First-principles data

B2GP-PLYP-D3(BJ)//ωB97X-D3(BJ) predicts that the gas-phase DEA channel SnCl(OH)2 + e⁻ → SnCl(OH)⁻ + OH (remark: not checked against measurements) has a thermodynamic threshold (T = 0 K) of 0.67 eV.
ωB97M-V//ωB97X-D3(BJ) gives the gas-phase dissociative electron attachment e⁻ + GaMe2(StBu) → GaMe(StBu)⁻ + CH3 (remark: not checked against measurements) a thermodynamic threshold (T = 0 K) of 1.49 eV.
r2SCAN-D4//ωB97X-D3(BJ) gives the gas-phase ion-pair formation e⁻ + RuCp(CO)2 → RuCp(CO)⁻ + CO⁺ + e⁻ (remark: not checked against measurements) a thermodynamic threshold (T = 0 K) of 15.10 eV.
ωB97M-V//ωB97X-D3(BJ) gives the gas-phase dissociative electron attachment e⁻ + SiH3(hfac) → SiH2(hfac) + H⁻ (hfac: hexafluoroacetylacetonato) (remark: not checked against measurements) a thermodynamic threshold (T = 0 K) of 0.92 eV.
ωB97M-V//ωB97X-D3(BJ) predicts that the dissociation of an isolated Ir(O)H2 molecule into IrH2 and O⁻ upon capture of a free electron (remark: not checked against measurements) has a thermodynamic threshold (T = 0 K) of 2.95 eV.
ωB97M-V//ωB97X-D3(BJ) predicts that dissociative electron ionisation of an isolated AsS molecule (products: As, S⁺, 2 e⁻) (remark: not checked against measurements) has a thermodynamic threshold (T = 0 K) of 14.36 eV.
r2SCAN-D4//ωB97X-D3(BJ) gives the gas-phase DEA channel As(CF3)2 + e⁻ → As(CF3)⁻ + CF3 (remark: not checked against measurements) a thermodynamic threshold (T = 0 K) of 0.64 eV.
r2SCAN-D4//ωB97X-D3(BJ) predicts that the dissociation of an isolated CuCl(N2) molecule into Cu(N2) and Cl⁻ upon capture of a free electron (remark: not checked against measurements; a ligand is only loosely held, with no true bond) has a thermodynamic threshold (T = 0 K) of 1.63 eV.
PBE0-D3(BJ)//ωB97X-D3(BJ) predicts that the gas-phase dissociative electron attachment e⁻ + Hthd → (CH3)3CC(OH)CHCO⁻ (rearranged) + tBu (parent molecule: 2,2,6,6-tetramethyl-3,5-heptanedione (enol)) (remark: not checked against measurements) has a thermodynamic threshold (T = 0 K) of 0.65 eV.
CCSD(T)//ωB97X-D3(BJ) gives the gas-phase ion-pair formation e⁻ + TaMeCl2 → TaMeCl⁺ + Cl⁻ + e⁻ (remark: not checked against measurements; a ground state's spin is unsure) a thermodynamic threshold (T = 0 K) of 8.63 eV.
ωB97M-V//ωB97X-D3(BJ) gives the gas-phase DEA channel Ru(C2H4)(CO) + e⁻ → Ru(C2H4)⁻ + CO (remark: not checked against measurements; a ground state's spin is unsure; spin-contaminated) a thermodynamic threshold (T = 0 K) of 1.27 eV.
ωB97M-V//ωB97X-D3(BJ) gives the gas-phase dissociative electron attachment e⁻ + In(iPr)3 → In(iPr)2 + iPr⁻ (remark: not checked against measurements) a thermodynamic threshold (T = 0 K) of 2.52 eV.
B2GP-PLYP-D3(BJ)//ωB97X-D3(BJ) predicts that the dissociation of an isolated SnH2I molecule into SnH2 and I⁻ upon capture of a free electron (remark: not checked against measurements) has a thermodynamic threshold (T = 0 K) of -1.16 eV.
CCSD(T)//ωB97X-D3(BJ) gives the gas-phase dissociative ionization e⁻ + CrO2Cl(NH2) → CrOCl(NH2) + O⁺ + 2 e⁻ (remark: not checked against measurements; some of this molecule's thresholds have a large triples correction) a thermodynamic threshold (T = 0 K) of 18.50 eV.
r2SCAN-D4//ωB97X-D3(BJ) predicts that the gas-phase dissociative electron attachment e⁻ + MoCpBr2 → MoBr2 + Cp⁻ (remark: not checked against measurements) has a thermodynamic threshold (T = 0 K) of 2.02 eV.
CCSD(T)//ωB97X-D3(BJ) predicts that the gas-phase ion-pair dissociation e⁻ + HfF3 → HfF2⁺ + F⁻ + e⁻ (remark: not checked against measurements) has a thermodynamic threshold (T = 0 K) of 11.06 eV.
ωB97M-V//ωB97X-D3(BJ) predicts that the gas-phase dissociative ionization e⁻ + Ir(allyl)(CO)2 → Ir(CO)2 + allyl⁺ + 2 e⁻ (remark: not checked against measurements) has a thermodynamic threshold (T = 0 K) of 11.36 eV.
PBE0-D3(BJ)//ωB97X-D3(BJ) predicts that the gas-phase dissociative ionization e⁻ + Zr(SH)3 → Zr(SH)2 + SH⁺ + 2 e⁻ (remark: not checked against measurements; a ground state's spin is unsure) has a thermodynamic threshold (T = 0 K) of 14.30 eV.
PBE0-D3(BJ)//ωB97X-D3(BJ) gives dissociative electron ionisation of an isolated Pt(C2H4)(CO)3 molecule into Pt(CO)3⁺, neutral C2H4 and 2 outgoing electrons (remark: not checked against measurements) a thermodynamic threshold (T = 0 K) of 8.97 eV.
B2GP-PLYP-D3(BJ)//ωB97X-D3(BJ) gives the gas-phase dissociative electron attachment e⁻ + tBuNH2 → CH3C(CH2)(CH3)NH2⁻ + H (parent molecule: tert-butylamine) (remark: not checked against measurements) a thermodynamic threshold (T = 0 K) of 4.04 eV.
B2GP-PLYP-D3(BJ)//ωB97X-D3(BJ) gives the gas-phase dissociative electron attachment e⁻ + YCl3(SMe2) → YCl2(SMe2) + Cl⁻ (remark: not checked against measurements) a thermodynamic threshold (T = 0 K) of 2.25 eV.
ωB97M-V//ωB97X-D3(BJ) gives the gas-phase ion-pair formation e⁻ + SnMe(OMe) → SnMe⁺ + OCH3⁻ + e⁻ (remark: not checked against measurements) a thermodynamic threshold (T = 0 K) of 8.57 eV.
r2SCAN-D4//ωB97X-D3(BJ) predicts that the electron-induced loss of a singly charged hydrogen cation from gas-phase NiHI leaving neutral NiI and 2 free electrons (remark: not checked against measurements; an electronic state is unsure) has a thermodynamic threshold (T = 0 K) of 16.18 eV.
r2SCAN-D4//ωB97X-D3(BJ) gives SiHFBr⁺ formation from gas-phase SiHFBr2 (e⁻ + SiHFBr2 → SiHFBr⁺ + Br + 2e⁻) (remark: not checked against measurements) a thermodynamic threshold (T = 0 K) of 12.04 eV.